Relaxed structures from a DFT study of interstitial C near the interface of amorphous HfO2 on amorphous InGaZn4O7

They can include metastable forms and reference structures, such as a clean host or a free molecule. Learned potentials proposed many of the starting structures, and made any amorphous part.

A periodic cell (CGa11Hf40In11O157Zn44, charge +4), relaxed in r2SCAN:
264
Lattice="11 0 0 0 11 0 0 0 26.5684" pbc="T T T"
O 4.418 8.553 0.059
O 10.951 7.053 0.503
O 2.956 6.397 0.634
In 1.438 2.483 0.876
O 6.77 8.948 1.016
O 9.795 9.383 1.088
O 1.983 9.975 1.135
Zn 7.359 7.074 1.165
O 6.168 5.565 1.288
Zn 0.181 10.724 1.279
Zn 6.027 1.837 1.368
Zn 2.908 8.31 1.446
O 5.345 0.022 1.469
O 1.262 4.446 1.47
In 8.062 10.296 1.895
Zn 3.455 0.082 2.041
Zn 4.428 5.939 1.981
O 10.871 1.516 2.066
O 7.864 1.324 2.198
Zn 10.198 7.739 2.224
O 2.643 1.796 2.449
O 5.333 3.265 2.393
O 8.864 4.058 2.713
Zn 6.899 4.353 2.67
Zn 5.537 9.055 2.712
Ga 9.286 2.309 2.802
O 8.431 7.188 2.776
O 4.197 7.743 2.837
Zn 1.458 5.146 3.227
O 3.447 5.373 3.592
O 0.117 6.501 3.636
Zn 0.999 1.826 3.744
In 3.752 3.192 3.695
O 7.029 9.887 3.725
O 4.035 10.486 3.885
O 10.247 9.181 3.974
In 8.995 5.683 4.149
Zn 5.769 0.258 4.407
O 1.733 3.501 4.415
O 9.954 1.841 4.532
O 2.183 8.348 4.506
O 7.021 4.882 4.578
Ga 3.568 6.977 4.646
Ga 0.407 7.942 4.778
Zn 8.276 8.799 4.774
Zn 10.212 10.933 4.811
O 5.048 2.063 4.975
O 1.325 0.295 5.077
Ga 2.776 10.007 5.111
Zn 6.395 3.36 5.499
O 5.059 7.4 5.642
O 8.267 7.149 5.708
O 10.061 4.947 5.846
Zn 1.062 4.676 5.905
Zn 9.583 3.057 6.12
Zn 6.497 6.137 6.091
O 8.893 10.33 6.129
O 2.418 6.093 6.196
O 6.01 10.858 6.377
Ga 1.217 1.361 6.638
O 0.113 7.895 6.581
O 7.782 2.405 6.707
Zn 5.361 8.978 6.725
Zn 4.699 1.341 6.758
O 3.314 9.495 6.831
Ga 7.7 0.496 6.933
O 0.49 3.007 6.915
O 5.353 4.494 6.86
In 9.477 6.541 7.346
O 2.883 1.135 7.375
Zn 10.29 9.548 7.414
Zn 3.712 5.282 7.469
Zn 1.99 7.655 7.55
O 0.067 0.349 7.669
O 7.639 5.496 7.963
O 6.365 8.33 8.305
In 6.585 3.657 8.421
Ga 2.69 10.46 8.429
O 5.246 2.021 8.501
O 7.722 0.274 8.74
Zn 0.659 3.871 8.725
O 10.7 5.548 8.737
O 9.414 8.372 8.743
O 2.622 4.152 8.848
O 3.473 6.906 8.811
O 1.424 9.13 8.773
Zn 3.323 2.362 9.194
Ga 0.253 0.924 9.431
Zn 4.654 8.346 9.394
O 4.224 10.244 9.543
Zn 5.783 0.525 9.582
In 6.758 6.451 9.584
O 2.063 0.77 9.792
In 7.726 9.341 9.77
O 10.743 2.599 9.865
O 5.345 4.904 9.995
In 10.941 8.93 10.299
Zn 8.281 1.376 10.408
O 7.377 3.133 10.405
In 3.289 5.498 10.414
O 10.126 10.87 10.373
Ga 10.297 5.897 10.471
O 6.078 8.004 10.813
O 8.442 6.121 10.873
O 4.045 2.128 11.035
O 0.574 7.101 11.036
O 6.931 10.987 11.082
Zn 5.575 3.359 11.329
In 3.377 0.018 11.47
O 8.94 8.865 11.489
Zn 8.422 4.275 11.641
Zn 10.813 2.635 11.824
O 10.427 4.56 11.761
O 1.633 9.815 11.883
O 2.282 4.598 12.071
O 3.73 6.888 12.063
Zn 2.102 7.964 12.08
Zn 9.363 10.638 12.211
O 9.105 1.627 12.263
Zn 2.754 2.679 12.454
Zn 8.26 7.386 12.515
Ga 5.181 7.976 12.49
O 4.709 9.755 12.542
Zn 6.375 10.782 12.919
Zn 0.612 5.512 13.042
O 1 1.814 13.144
O 5.149 4.025 13.118
O 3.729 0.981 13.436
O 6.492 7.055 13.427
Zn 3.537 5.193 13.523
Zn 1.04 10.828 13.529
O 8.184 4.135 13.581
O 6.551 1.615 13.75
O 1.371 7.251 13.717
Ga 8.268 2.29 13.81
O 9.522 6.719 13.854
O 10.205 10.037 13.854
Zn 6.453 5.088 14.016
Zn 10.709 8.181 14.279
O 7.152 9.615 14.296
O 2.987 3.255 14.445
Hf 4.842 2.27 14.649
Zn 4.057 10.353 14.603
O 10.995 4.362 14.663
O 4.479 8.377 14.767
O 2.079 10.017 15.002
O 9.284 1.528 15.138
Hf 1.155 2.8 15.057
Hf 9.279 5.31 15.287
O 3.146 5.928 15.3
Hf 2.541 7.859 15.347
Hf 8.739 10.371 15.361
Hf 6.491 7.897 15.499
O 7.272 5.954 15.62
O 5.227 3.862 15.913
O 4.782 0.74 16.025
O 0.619 7.966 16.111
O 8.446 8.403 16.135
O 8.257 3.808 16.245
O 0.793 1.314 16.305
O 7.563 0.469 16.611
O 10.27 10.062 16.607
O 1.938 3.544 16.845
Hf 3.518 4.808 16.944
O 5.303 6.518 17.007
Hf 1.307 10.373 16.989
O 9.81 6.064 17.098
O 5.857 9.069 17.052
Hf 8.809 2.085 17.158
O 2.864 8.782 17.189
Hf 6.64 4.714 17.343
Hf 10.085 8.086 17.401
Hf 5.825 0.029 17.653
O 10.246 3.528 18.147
Hf 4.419 7.915 18.19
Hf 0.987 2.272 18.339
O 7.295 2.795 18.3
O 2.971 6.206 18.328
O 2.066 0.594 18.389
O 10.107 1.034 18.377
O 4.878 4.213 18.393
O 0.347 9.371 18.649
O 7.697 5.778 18.742
O 8.825 8.65 18.982
O 4.627 9.861 18.98
O 7.42 0.121 19.082
Hf 9.63 5.197 19.079
O 5.087 1.444 19.181
O 2.233 3.731 19.321
O 0.221 6.753 19.309
Hf 9.353 10.623 19.603
O 5.664 7.464 19.846
Hf 4.14 3.202 19.973
Hf 1.87 5.623 20.048
Hf 7.101 1.88 20.175
Hf 7.647 7.768 20.325
Hf 1.05 8.729 20.378
O 0.607 1.989 20.463
O 8.517 3.713 20.556
O 2.769 7.551 20.576
Hf 4.295 10.937 20.576
O 10.879 4.66 20.745
O 8.899 1.197 20.885
O 5.904 3.449 20.884
O 8.754 6.278 21.043
O 2.372 10.174 21.012
O 3.3 1.657 21.137
O 10.873 10.351 21.093
O 3.581 4.953 21.17
O 8.358 9.566 21.342
O 6.059 0.572 21.456
Hf 10.087 2.738 21.499
Hf 4.674 7.415 21.667
Hf 1.561 0.83 21.831
O 4.721 9.441 21.923
Hf 7.213 4.545 21.954
O 0.034 7.867 21.955
O 6.723 8.045 22.209
O 1.426 5.855 22.328
Hf 10.3 5.88 22.403
O 5.845 5.888 22.534
Hf 6.58 10.116 22.764
O 1.739 3.05 22.941
Hf 9.783 10.058 22.865
O 10.785 1.195 22.96
O 7.563 2.899 22.962
Hf 2.994 4.542 23.091
O 10.287 3.855 23.231
O 8.172 0.181 23.446
O 3.569 7.332 23.386
O 8.432 5.605 23.471
Hf 1.488 7.627 23.534
O 4.485 3.356 23.607
O 2.384 0.706 23.82
O 8.941 8.389 23.813
O 0.716 9.568 23.759
Hf 7.114 7.098 24.064
O 5.73 0.517 24.287
Hf 0.603 2.401 24.485
O 10.933 6.679 24.484
Hf 7.301 1.923 24.635
O 6.203 8.912 24.552
Hf 4.04 1.822 24.754
O 2.46 5.591 24.808
Zn 9.273 4.441 24.931
O 5.662 6.116 25.192
O 9.365 1.495 25.327
O 9.779 10.302 25.304
O 2.127 8.299 25.369
Hf 1.956 10.363 25.376
Hf 3.912 7.037 25.453
C 9.027 0.286 25.587
O 2.454 2.791 25.619
O 7.774 3.616 25.653
O 0.032 3.948 25.731
Hf 9.804 8.118 25.682
O 3.765 0.012 25.878
O 8.227 7.045 25.931
O 5.594 2.423 26.028
O 7.842 0.134 26.125
O 0.791 0.855 26.098
Zn 6.162 4.466 26.214
Hf 5.602 10.055 26.154
Hf 1.122 5.593 26.407

A periodic cell (CGa11Hf40In11O157Zn44, charge +1, net moment 1 μB), relaxed in r2SCAN:
264
Lattice="11 0 0 0 11 0 0 0 26.5684" pbc="T T T"
O 4.366 8.648 0.1
O 0.01 6.988 0.515
O 2.96 6.479 0.614
Zn 10.715 10.96 0.739
In 1.428 2.476 0.876
O 6.734 8.902 0.972
O 9.693 9.21 0.96
O 1.821 10.062 0.966
Zn 7.338 7.016 1.09
O 6.12 5.498 1.252
Zn 2.752 8.408 1.378
Zn 6.007 1.721 1.453
O 1.326 4.449 1.463
O 5.207 10.952 1.475
In 8.075 10.156 1.939
Zn 3.277 0.034 1.998
O 10.834 1.579 2.045
Zn 4.388 5.997 1.953
Zn 10.173 7.695 2.199
O 7.812 1.206 2.317
O 5.302 3.193 2.395
O 2.609 1.791 2.46
Zn 5.429 9.084 2.613
O 8.782 4.01 2.688
Zn 6.823 4.321 2.68
O 8.396 7.108 2.709
Ga 9.238 2.265 2.815
O 4.071 7.785 2.799
Zn 1.432 5.14 3.227
O 3.435 5.373 3.576
O 0.072 6.484 3.631
Zn 0.957 1.801 3.715
In 3.713 3.179 3.695
O 6.933 9.811 3.72
O 3.938 10.508 3.875
O 10.128 9.151 3.957
In 8.938 5.655 4.129
Zn 5.7 0.223 4.394
O 1.684 3.496 4.407
O 9.912 1.824 4.546
O 2.105 8.348 4.52
O 6.965 4.863 4.576
Ga 3.512 6.992 4.612
Ga 0.325 7.941 4.764
Zn 8.183 8.803 4.833
Zn 10.157 10.91 4.792
O 5.006 2.05 4.986
O 1.255 0.28 5.08
Ga 2.714 10.004 5.117
Zn 6.351 3.341 5.518
O 5.002 7.4 5.618
O 8.201 7.123 5.707
O 10.007 4.936 5.836
Zn 1.016 4.671 5.89
Zn 9.544 3.041 6.124
Zn 6.432 6.127 6.076
O 8.844 10.314 6.141
O 2.372 6.088 6.198
O 5.962 10.838 6.374
Ga 1.169 1.356 6.629
O 0.05 7.891 6.573
O 7.742 2.394 6.725
Zn 5.311 8.959 6.728
Zn 4.653 1.325 6.761
O 3.263 9.48 6.84
Ga 7.648 0.484 6.942
O 0.453 3.007 6.916
O 5.327 4.507 6.881
In 9.434 6.529 7.346
O 2.833 1.119 7.38
Zn 10.25 9.54 7.431
Zn 3.664 5.275 7.47
Zn 1.952 7.654 7.534
O 0.021 0.346 7.67
O 7.63 5.475 8
O 6.326 8.318 8.312
In 6.566 3.639 8.435
Ga 2.651 10.454 8.442
O 5.206 2.011 8.504
Zn 0.629 3.879 8.716
O 10.694 5.571 8.743
O 7.671 0.26 8.752
O 3.433 6.903 8.818
O 9.388 8.366 8.77
O 1.377 9.126 8.772
O 2.593 4.142 8.869
Zn 3.294 2.351 9.209
Ga 0.213 0.928 9.424
Zn 4.623 8.338 9.405
Zn 5.732 0.52 9.607
In 6.734 6.441 9.605
O 4.173 10.232 9.575
O 2.021 0.769 9.809
O 10.666 2.602 9.821
In 7.697 9.331 9.792
O 5.319 4.895 10.034
In 10.935 8.937 10.332
Zn 8.248 1.354 10.434
O 7.355 3.118 10.435
In 3.263 5.51 10.431
O 10.088 10.878 10.379
Ga 10.278 5.911 10.477
O 6.04 7.999 10.829
O 8.425 6.121 10.901
O 4.048 2.091 11.045
O 0.547 7.104 11.086
O 6.89 10.98 11.098
Zn 5.556 3.35 11.356
O 8.927 8.869 11.515
In 3.324 10.984 11.513
Zn 8.409 4.266 11.653
O 10.41 4.554 11.747
Zn 10.769 2.628 11.772
O 1.582 9.797 11.927
O 2.274 4.594 12.082
O 3.709 6.876 12.111
Zn 2.07 7.956 12.176
Zn 9.394 10.632 12.24
O 9.084 1.604 12.305
Zn 2.74 2.675 12.406
Ga 5.172 7.947 12.525
Zn 8.292 7.38 12.552
O 4.694 9.727 12.592
Zn 6.369 10.774 12.94
O 1.013 1.831 12.996
Zn 0.581 5.457 13.065
O 5.147 4.001 13.166
O 6.521 7.035 13.427
O 3.717 0.941 13.468
O 8.189 4.117 13.598
Zn 3.511 5.151 13.567
Zn 1.043 10.875 13.682
O 6.553 1.604 13.799
O 1.378 7.143 13.792
Ga 8.277 2.28 13.868
O 9.533 6.69 13.907
O 10.203 9.997 13.883
Zn 6.476 5.084 13.987
Zn 10.741 8.147 14.319
O 7.146 9.596 14.303
O 2.962 3.221 14.424
Zn 4.07 10.267 14.6
Hf 4.816 2.232 14.668
O 10.947 4.3 14.662
O 4.499 8.244 14.784
O 2.164 9.751 14.903
Hf 1.139 2.708 14.983
O 9.317 1.546 15.203
Hf 9.286 5.274 15.347
O 3.133 5.782 15.392
Hf 2.567 7.733 15.427
Hf 8.733 10.349 15.363
Hf 6.488 7.855 15.524
O 7.266 5.908 15.621
O 0.98 0.893 15.651
O 4.767 0.702 16.044
O 5.151 3.783 16.012
O 8.456 8.369 16.127
O 0.632 7.972 16.18
O 8.225 3.781 16.279
O 7.529 0.483 16.551
O 10.236 10.031 16.626
O 1.84 3.329 16.829
Hf 1.301 10.294 16.872
Hf 3.418 4.63 17.035
O 5.374 6.564 17.031
O 5.872 9.102 17.032
Hf 8.745 2.063 17.242
O 9.816 6.046 17.16
O 2.879 8.784 17.217
Hf 6.607 4.732 17.373
Hf 10.06 8.074 17.444
Hf 5.851 0.06 17.66
O 1.976 0.68 18.122
O 10.258 3.505 18.132
Hf 4.446 7.928 18.194
O 10.186 1.037 18.318
O 2.967 6.191 18.258
O 7.294 2.898 18.382
Hf 0.948 2.297 18.513
O 4.881 4.239 18.463
O 0.278 9.436 18.689
O 7.677 5.835 18.773
O 8.737 8.709 18.925
O 7.542 0.31 19.012
O 4.734 9.879 18.992
O 5.122 1.484 19.227
Hf 9.555 5.112 19.175
O 2.32 3.759 19.264
O 0.355 6.883 19.383
Hf 9.404 10.617 19.593
O 5.666 7.437 19.814
Hf 1.911 5.672 20.037
Hf 4.192 3.212 20.05
Hf 7.226 1.982 20.313
Hf 7.684 7.683 20.268
Hf 1.062 8.741 20.363
O 8.624 3.705 20.515
O 2.84 7.614 20.494
O 0.692 1.975 20.555
O 2.427 10.258 20.63
Hf 4.388 10.973 20.577
O 10.985 4.649 20.721
O 9.027 1.165 20.861
O 9.079 6.452 20.855
O 5.919 3.45 21.058
O 3.648 5.05 21.091
O 10.906 10.356 21.129
O 3.352 1.64 21.213
O 8.388 9.53 21.342
O 6.211 0.49 21.434
Hf 10.093 2.745 21.537
Hf 4.692 7.468 21.607
Hf 1.615 0.645 21.872
O 4.752 9.465 21.947
O 6.744 7.931 22.15
O 10.952 8.006 22.098
O 1.493 5.999 22.249
Hf 10.333 5.905 22.349
O 5.584 5.876 22.634
O 7.753 2.474 22.679
Hf 6.693 10.003 22.709
Hf 6.686 4.21 22.795
Hf 9.896 9.912 22.948
O 10.906 1.291 23.029
O 2.081 3.43 23.081
Hf 3.334 4.899 23.102
O 1.584 9.769 23.136
O 10.378 3.92 23.223
O 8.317 5.597 23.24
O 3.561 7.266 23.326
Hf 1.53 7.723 23.484
O 8.302 0.012 23.574
O 4.866 3.489 23.662
O 2.412 1.027 23.827
O 8.796 8.374 23.882
Hf 7.132 7.096 24.123
O 5.772 0.476 24.21
Hf 0.841 2.604 24.37
O 10.957 6.677 24.437
Hf 7.382 1.671 24.492
O 6.09 8.852 24.528
Hf 4.084 1.905 24.81
O 2.525 5.656 24.834
O 7.441 3.78 24.866
Zn 9.267 4.43 24.866
O 10.759 9.698 24.881
O 5.602 6.104 25.221
Hf 1.867 10.437 25.196
O 2.154 8.375 25.293
Hf 3.919 7.157 25.461
O 9.137 1.742 25.672
O 2.643 2.93 25.743
O 0.019 3.994 25.713
Hf 9.875 8.042 25.698
O 3.756 0.07 25.755
O 0.809 1.057 25.937
O 8.24 6.838 25.882
O 5.709 2.336 26.085
Hf 5.58 10.1 26.139
Zn 6.082 4.375 26.203
O 7.725 0.193 26.251
C 8.953 0.701 26.389
Hf 1.176 5.572 26.392

A periodic cell (CGa11Hf40In11O157Zn44, charge +1, net moment 1 μB), relaxed in r2SCAN:
264
Lattice="11 0 0 0 11 0 0 0 26.5684" pbc="T T T"
O 4.323 8.61 0.172
O 10.97 7.061 0.527
O 2.926 6.476 0.638
In 1.439 2.569 0.915
O 6.686 8.867 0.939
O 9.596 9.238 0.923
Zn 7.329 7.035 1.121
O 1.789 10.063 1.103
Zn 10.931 10.661 1.196
O 6.123 5.508 1.283
Zn 5.928 1.721 1.449
Zn 2.774 8.405 1.449
O 1.256 4.522 1.48
O 5.123 10.94 1.487
In 7.942 10.37 1.641
Zn 4.392 6.008 1.975
Zn 3.269 0.058 2.093
O 10.874 1.601 2.053
Zn 10.111 7.74 2.211
O 7.814 1.351 2.251
O 5.309 3.212 2.445
O 2.602 1.838 2.478
Zn 5.462 9.08 2.56
O 8.824 4.077 2.67
Zn 6.845 4.321 2.695
Ga 9.257 2.326 2.801
O 8.35 7.166 2.792
O 4.101 7.791 2.845
Zn 1.436 5.176 3.254
O 3.431 5.39 3.594
O 0.056 6.499 3.638
O 6.972 9.9 3.59
In 3.724 3.203 3.741
Zn 0.959 1.838 3.763
O 10.206 9.175 3.878
O 3.919 10.546 3.937
In 8.963 5.657 4.149
Zn 5.717 0.209 4.379
O 1.69 3.527 4.43
O 9.912 1.852 4.527
O 2.12 8.353 4.529
O 6.999 4.852 4.598
Ga 3.531 7.006 4.633
Zn 8.174 8.713 4.551
Zn 10.114 10.921 4.749
Ga 0.338 7.957 4.761
O 5.014 2.043 4.998
O 1.231 0.281 5.086
Ga 2.699 10.012 5.154
Zn 6.357 3.332 5.517
O 5.021 7.388 5.647
O 8.225 7.163 5.679
Zn 1.018 4.681 5.921
O 10.016 4.942 5.863
Zn 9.54 3.046 6.134
Zn 6.465 6.127 6.09
O 8.835 10.319 6.086
O 2.372 6.101 6.215
O 5.962 10.83 6.365
Ga 1.153 1.341 6.644
O 0.055 7.92 6.569
O 7.745 2.39 6.728
Zn 5.331 8.96 6.726
Zn 4.65 1.31 6.759
Ga 7.653 0.471 6.918
O 0.445 2.995 6.924
O 5.319 4.495 6.876
O 3.26 9.464 6.861
In 9.432 6.557 7.335
O 2.828 1.106 7.378
Zn 10.182 9.554 7.381
Zn 3.672 5.283 7.473
Zn 1.959 7.669 7.537
O 0.021 0.323 7.688
O 7.611 5.5 7.968
O 6.324 8.323 8.322
In 6.562 3.641 8.424
O 5.199 2.011 8.5
Ga 2.651 10.453 8.454
O 7.673 0.254 8.734
Zn 0.618 3.883 8.72
O 10.678 5.575 8.737
O 3.446 6.899 8.824
O 9.38 8.378 8.757
O 1.412 9.108 8.812
O 2.583 4.145 8.871
Zn 3.292 2.357 9.204
Ga 0.212 0.928 9.431
Zn 4.614 8.347 9.408
Zn 5.738 0.523 9.595
In 6.719 6.447 9.593
O 4.178 10.242 9.582
O 2.019 0.779 9.812
O 10.658 2.601 9.825
In 7.688 9.334 9.789
O 5.316 4.895 10.032
In 10.92 8.939 10.306
Zn 8.257 1.357 10.41
O 7.352 3.119 10.42
In 3.26 5.51 10.431
O 10.081 10.881 10.38
Ga 10.267 5.917 10.471
O 6.033 8.002 10.833
O 8.412 6.123 10.887
O 4.039 2.105 11.046
O 0.528 7.113 11.085
O 6.894 10.989 11.089
Zn 5.553 3.352 11.349
O 8.917 8.87 11.508
In 3.319 10.997 11.51
Zn 8.4 4.269 11.64
O 10.401 4.561 11.743
Zn 10.765 2.636 11.776
O 1.577 9.817 11.935
O 2.266 4.602 12.085
O 3.694 6.885 12.109
Zn 2.056 7.971 12.155
Zn 9.385 10.634 12.232
O 9.078 1.611 12.29
Zn 2.731 2.683 12.411
Zn 8.272 7.381 12.536
Ga 5.157 7.957 12.522
O 4.688 9.741 12.591
Zn 6.365 10.779 12.927
O 1.004 1.855 13.017
Zn 0.576 5.464 13.054
O 5.14 4.007 13.163
O 6.505 7.038 13.422
O 3.704 0.959 13.465
O 8.182 4.125 13.588
Zn 3.506 5.165 13.564
Zn 1.032 10.898 13.677
O 6.542 1.608 13.785
Ga 8.264 2.286 13.844
O 1.362 7.159 13.774
O 9.513 6.699 13.897
O 10.193 10.011 13.879
Zn 6.471 5.09 13.98
Zn 10.722 8.157 14.293
O 7.13 9.594 14.295
O 2.964 3.239 14.434
Zn 4.059 10.28 14.592
Hf 4.81 2.24 14.662
O 10.946 4.318 14.667
O 4.483 8.253 14.773
O 2.149 9.783 14.908
Hf 1.145 2.737 15.006
O 9.294 1.549 15.182
Hf 9.278 5.289 15.34
O 3.115 5.802 15.389
Hf 2.544 7.753 15.403
Hf 8.717 10.35 15.352
Hf 6.473 7.858 15.51
O 7.252 5.916 15.62
O 0.951 0.925 15.671
O 4.757 0.705 16.031
O 5.152 3.79 16.014
O 8.441 8.372 16.119
O 0.607 7.982 16.156
O 8.218 3.795 16.267
O 7.52 0.482 16.543
O 10.21 10.044 16.629
O 1.855 3.361 16.859
Hf 1.278 10.309 16.872
Hf 3.43 4.665 17.035
O 5.337 6.54 17.023
O 5.856 9.089 17.023
Hf 8.747 2.07 17.2
O 9.802 6.048 17.159
O 2.851 8.775 17.208
Hf 6.597 4.724 17.363
Hf 10.045 8.071 17.428
Hf 5.835 0.05 17.645
O 1.947 0.692 18.127
O 10.251 3.514 18.102
Hf 4.416 7.918 18.18
O 10.153 1.045 18.319
O 7.261 2.853 18.333
O 2.956 6.185 18.29
Hf 0.93 2.313 18.531
O 4.878 4.231 18.484
O 0.266 9.424 18.675
O 7.665 5.828 18.774
O 8.737 8.675 18.932
O 7.502 0.245 19.002
O 4.7 9.875 18.964
O 5.111 1.484 19.227
Hf 9.546 5.095 19.182
O 2.301 3.746 19.344
O 0.338 6.864 19.403
Hf 9.383 10.604 19.563
O 5.644 7.422 19.793
Hf 4.193 3.22 20.08
Hf 1.889 5.659 20.081
Hf 7.193 1.946 20.254
Hf 7.655 7.647 20.252
Hf 1.051 8.728 20.354
O 0.612 1.973 20.549
O 8.583 3.654 20.451
O 2.813 7.612 20.518
O 2.388 10.266 20.577
Hf 4.352 10.953 20.555
O 10.932 4.643 20.738
O 8.969 1.11 20.854
O 9.025 6.417 20.9
O 5.918 3.362 21.137
O 3.695 5.119 21.107
O 10.874 10.329 21.126
O 3.319 1.629 21.183
O 8.338 9.496 21.333
O 6.18 0.476 21.422
Hf 9.983 2.712 21.579
Hf 4.693 7.396 21.59
Hf 1.574 0.66 21.822
O 4.718 9.426 21.9
O 6.708 7.902 22.142
O 10.947 7.993 22.107
O 1.471 5.984 22.247
Hf 10.309 5.897 22.368
O 5.637 5.806 22.662
Hf 6.614 9.994 22.694
O 7.957 2.486 22.802
Hf 6.715 4.051 22.902
Hf 9.807 9.82 22.878
O 10.918 1.336 22.999
O 2.189 3.469 23.015
Hf 3.453 4.94 23.142
O 1.704 9.717 23.08
O 10.428 3.951 23.219
O 8.297 5.492 23.341
O 3.583 7.215 23.329
Hf 1.538 7.676 23.468
O 8.264 10.916 23.607
O 4.868 3.481 23.712
O 2.354 1.04 23.784
O 8.774 8.279 23.833
Hf 7.072 7.039 24.102
O 5.746 0.535 24.171
Hf 0.884 2.737 24.251
O 10.965 6.678 24.47
O 5.992 8.803 24.507
Hf 7.5 1.458 24.751
Hf 4.085 1.877 24.801
O 2.512 5.648 24.848
O 10.769 9.656 24.776
Zn 9.251 4.346 24.886
Hf 1.843 10.388 25.032
O 7.479 3.587 25.061
O 5.565 6.036 25.231
O 2.171 8.387 25.27
O 9.534 1.587 25.521
Hf 3.921 7.158 25.503
O 3.676 0.014 25.691
O 2.536 2.845 25.729
O 0.029 4.011 25.72
Hf 9.819 8.049 25.679
O 0.631 1.106 25.779
O 8.19 6.864 25.887
C 10.325 0.84 26.134
Hf 5.532 10.103 26.102
O 5.476 2.396 26.177
O 7.291 0.192 26.308
Zn 6.048 4.337 26.264
Hf 1.131 5.636 26.391
